First-principles data

Q: What does HSE06 give for the neutral oxygen vacancy (V(O)) in orthorhombic Si₂N₂O (q = 0) (remark: this method missed its lab check)?
A: The formation energy relative to ½ O₂(g) is 5.73 eV.